First-principles data

According to PBEsol on HSE06 geometries, the Cd-P pair (Cd_Ga–P_N) in GaN (charge 0, spin 1/2, about Cs symmetry, nucleus: Cd with 3 N at 2.12 to 2.13 Å and 1 P at 2.42 Å, part of the defect, 2.42 Å from the atom with the most spin) (remark: the isotropic part lacks core polarization) has an isotropic ¹¹¹Cd hyperfine coupling a of 138 MHz and an axial ¹¹¹Cd hyperfine coupling b (A∥ = a + 2b) of -68.3 MHz. At the DFT-HSE06 level, Cd incorporated on the Al sublattice in AlN (charge 0, spin 1/2, about C3v symmetry, nucleus: Cd with 4 N at 2.12 to 2.26 Å, part of the defect, 2.26 Å from the atom with the most spin) (remark: the isotropic part lacks core polarization) shows an isotropic ¹¹¹Cd hyperfine coupling a of 431 MHz and an axial ¹¹¹Cd hyperfine coupling b (A∥ = a + 2b) of -57.0 MHz. At the r2SCAN on HSE06 geometries level, Cd incorporated on the Si sublattice in β-Si3N4 [P63/m] (charge -1, spin 1/2, about Cs symmetry, nucleus: Cd with 4 N at 2.04 to 2.14 Å, part of the defect, 2.14 Å from the atom with the most spin) (remark: the isotropic part lacks core polarization) shows an isotropic ¹¹¹Cd hyperfine coupling a of 63.8 MHz and an axial ¹¹¹Cd hyperfine coupling b (A∥ = a + 2b) of 5.78 MHz. At the DFT-HSE06 level, Cd incorporated on the Si sublattice in alpha-quartz SiO2 [P3221] (charge +1, spin 3/2, about C1 symmetry, nucleus: Cd with 5 O at 2.02 to 2.49 Å, part of the defect, 3.08 Å from the atom with the most spin) (remark: a lower, rearranged state exists; the isotropic part lacks core polarization) shows an isotropic ¹¹¹Cd hyperfine coupling a of 44.4 MHz and an axial ¹¹¹Cd hyperfine coupling b (A∥ = a + 2b) of 1.66 MHz.